According to r²SCAN+U, Cs2CrIF6 [I4/mmm] has an average QTAIM atomic volume of Cs of 37.3 Å³, an average QTAIM atomic volume of Cr of 7.5 Å³, an average QTAIM atomic volume of I of 34.7 Å³ and an average QTAIM atomic volume of F of 15.9 Å³.

According to r2SCAN, monoclinic FeNiGe [P2$_1$/m, no. 11] has an average QTAIM atomic volume of Fe of 10.9 Å³, an average QTAIM atomic volume of Ni of 11.8 Å³ and an average QTAIM atomic volume of Ge of 14.1 Å³.

According to r2SCAN, monoclinic Rb$_2$Tl$_3$NpO$_6$ [C2/m, no. 12] has an average QTAIM atomic volume of Rb of 25.2 Å³, an average QTAIM atomic volume of Tl of 30.6 Å³, an average QTAIM atomic volume of Np of 13.4 Å³ and an average QTAIM atomic volume of O of 15.2 Å³.

According to r²SCAN+U, trigonal K$_3$V$_3$O$_8$ [P$\bar{3}$m1, no. 164] has an average QTAIM atomic volume of K of 18.2 Å³, an average QTAIM atomic volume of V of 7.6 Å³ and an average QTAIM atomic volume of O of 15.7 Å³.

At the r2SCAN level, orthorhombic Nb$_4$AuC$_2$ [Cmcm, no. 63] shows an average QTAIM atomic volume of Nb of 13.4 Å³, an average QTAIM atomic volume of Au of 23.6 Å³ and an average QTAIM atomic volume of C of 12.1 Å³.

According to r2SCAN, monoclinic BaHfGe$_2$O$_7$ [C2, no. 5] has an average QTAIM atomic volume of Ba of 23.1 Å³, an average QTAIM atomic volume of Hf of 10.4 Å³, an average QTAIM atomic volume of Ge of 8.0 Å³ and an average QTAIM atomic volume of O of 15.5 Å³.

At the r2SCAN level, tetragonal Sr$_2$PdPt$_3$Al$_4$ [P$\bar{4}$m2, no. 115] shows an average QTAIM atomic volume of Sr of 17.7 Å³, an average QTAIM atomic volume of Pd of 25.0 Å³, an average QTAIM atomic volume of Pt of 34.7 Å³ and an average QTAIM atomic volume of Al of 8.3 Å³.

According to r²SCAN+U, tetragonal Ba$_4$Sm$_2$Cu$_2$O$_9$ [P$\bar{4}$n2, no. 118] has an average QTAIM atomic volume of Ba of 23.8 Å³, an average QTAIM atomic volume of Sm of 15.1 Å³, an average QTAIM atomic volume of Cu of 10.2 Å³ and an average QTAIM atomic volume of O of 14.2 Å³.

According to r2SCAN, orthorhombic BaIr$_2$Al$_3$ [Cmcm, no. 63] has an average QTAIM atomic volume of Ba of 26.0 Å³, an average QTAIM atomic volume of Ir of 32.1 Å³ and an average QTAIM atomic volume of Al of 9.4 Å³.

According to r2SCAN, tetragonal VFeAl [I4mm, no. 107] has an average QTAIM atomic volume of V of 11.6 Å³, an average QTAIM atomic volume of Fe of 15.7 Å³ and an average QTAIM atomic volume of Al of 11.2 Å³.

At the r²SCAN+rVV10 level, rhombohedral Ba$_2$Ni$_2$Zn [R$\bar{3}$m, no. 166] shows an average QTAIM atomic volume of Ba of 42.9 Å³, an average QTAIM atomic volume of Ni of 17.7 Å³ and an average QTAIM atomic volume of Zn of 17.7 Å³.

According to r2SCAN, monoclinic Gd$_3$Pd$_7$P$_4$ [C2/m, no. 12] has an average QTAIM atomic volume of Gd of 16.0 Å³, an average QTAIM atomic volume of Pd of 17.1 Å³ and an average QTAIM atomic volume of P of 17.1 Å³.

At the r2SCAN level, rhombohedral ScInO$_3$ [R$\bar{3}$, no. 148] shows an average QTAIM atomic volume of Sc of 8.5 Å³, an average QTAIM atomic volume of In of 11.9 Å³ and an average QTAIM atomic volume of O of 13.5 Å³.

According to r2SCAN, tetragonal Sc$_4$FeCu [P4/mmm, no. 123] has an average QTAIM atomic volume of Sc of 15.6 Å³, an average QTAIM atomic volume of Fe of 28.4 Å³ and an average QTAIM atomic volume of Cu of 28.5 Å³.

According to r²SCAN+U, monoclinic KNp$_4$O$_{12}$ [C2/m, no. 12] has an average QTAIM atomic volume of K of 17.0 Å³, an average QTAIM atomic volume of Np of 15.1 Å³ and an average QTAIM atomic volume of O of 16.7 Å³.

According to r2SCAN, Mn3Al9Si [P63/mmc] has an average QTAIM atomic volume of Mn of 20.9 Å³, an average QTAIM atomic volume of Al of 11.8 Å³ and an average QTAIM atomic volume of Si of 17.1 Å³.

At the r²SCAN+rVV10 level, C2H8CdCl2N4S2 [Pmn21] shows an average QTAIM atomic volume of Cd of 18.9 Å³, an average QTAIM atomic volume of C of 6.1 Å³, an average QTAIM atomic volume of N of 15.3 Å³, an average QTAIM atomic volume of H of 3.1 Å³, an average QTAIM atomic volume of S of 27.7 Å³ and an average QTAIM atomic volume of Cl of 31.4 Å³.

At the r²SCAN+rVV10 level, Tl3Np2PuSe6 [C2/m] shows an average QTAIM atomic volume of Tl of 31.3 Å³, an average QTAIM atomic volume of Np of 22.2 Å³, an average QTAIM atomic volume of Pu of 21.8 Å³ and an average QTAIM atomic volume of Se of 33.3 Å³.

At the r²SCAN+rVV10 level, K2LiCaBr5 [Cmc21] shows an average QTAIM atomic volume of K of 21.6 Å³, an average QTAIM atomic volume of Li of 3.9 Å³, an average QTAIM atomic volume of Ca of 13.7 Å³ and an average QTAIM atomic volume of Br of 41.9 Å³.

According to r²SCAN+rVV10, tetragonal LaAuBi$_2$ [I4/mmm, no. 139] has an average QTAIM atomic volume of La of 22.9 Å³, an average QTAIM atomic volume of Au of 23.8 Å³ and an average QTAIM atomic volume of Bi of 32.0 Å³.

According to r2SCAN, La6CoPtAu2 [P21/c] has an average QTAIM atomic volume of La of 27.4 Å³, an average QTAIM atomic volume of Co of 25.8 Å³, an average QTAIM atomic volume of Pt of 34.6 Å³ and an average QTAIM atomic volume of Au of 39.3 Å³.

At the r2SCAN level, rhombohedral SrRuO$_3$ [R$\bar{3}$c, no. 167] shows an average QTAIM atomic volume of Sr of 15.3 Å³, an average QTAIM atomic volume of Ru of 10.4 Å³ and an average QTAIM atomic volume of O of 11.7 Å³.

At the r2SCAN level, FeAl3Si2 [I4cm] shows an average QTAIM atomic volume of Fe of 22.0 Å³, an average QTAIM atomic volume of Al of 8.2 Å³ and an average QTAIM atomic volume of Si of 19.5 Å³.

At the r2SCAN level, cubic ZrAgAuZn [F$\bar{4}$3m, no. 216] shows an average QTAIM atomic volume of Zr of 14.2 Å³, an average QTAIM atomic volume of Ag of 17.9 Å³, an average QTAIM atomic volume of Au of 22.4 Å³ and an average QTAIM atomic volume of Zn of 15.6 Å³.

At the r²SCAN+rVV10 level, orthorhombic ZnScInTe$_3$ [Pnma, no. 62] shows an average QTAIM atomic volume of Zn of 15.4 Å³, an average QTAIM atomic volume of Sc of 11.9 Å³, an average QTAIM atomic volume of In of 29.0 Å³ and an average QTAIM atomic volume of Te of 40.4 Å³.

According to r2SCAN, ScAu2In2 [Pmmn] has an average QTAIM atomic volume of Sc of 11.7 Å³, an average QTAIM atomic volume of Au of 26.5 Å³ and an average QTAIM atomic volume of In of 21.8 Å³.

According to r2SCAN, Rb2Si2O5 [C2/c] has an average QTAIM atomic volume of Rb of 28.1 Å³, an average QTAIM atomic volume of Si of 2.8 Å³ and an average QTAIM atomic volume of O of 18.9 Å³.

According to r2SCAN, tetragonal Ca$_3$Ga$_2$ [P4/mbm, no. 127] has an average QTAIM atomic volume of Ca of 18.3 Å³ and an average QTAIM atomic volume of Ga of 42.7 Å³.

According to r2SCAN, orthorhombic Ni$_2$InTe [Pbcm, no. 57] has an average QTAIM atomic volume of Ni of 13.5 Å³, an average QTAIM atomic volume of In of 19.5 Å³ and an average QTAIM atomic volume of Te of 23.3 Å³.

At the r2SCAN level, monoclinic K$_{14}$In$_4$O$_{13}$ [P2$_1$/c, no. 14] shows an average QTAIM atomic volume of K of 21.7 Å³, an average QTAIM atomic volume of In of 15.5 Å³ and an average QTAIM atomic volume of O of 20.6 Å³.

According to r²SCAN+rVV10, rhombohedral Li$_4$Y$_3$NpTe$_8$ [R$\bar{3}$m, no. 166] has an average QTAIM atomic volume of Li of 4.3 Å³, an average QTAIM atomic volume of Y of 16.3 Å³, an average QTAIM atomic volume of Np of 23.2 Å³ and an average QTAIM atomic volume of Te of 46.4 Å³.

At the r2SCAN level, tetragonal SrPd$_2$Zn$_9$ [I4$_1$/amd, no. 141] shows an average QTAIM atomic volume of Sr of 18.6 Å³, an average QTAIM atomic volume of Pd of 19.4 Å³ and an average QTAIM atomic volume of Zn of 15.3 Å³.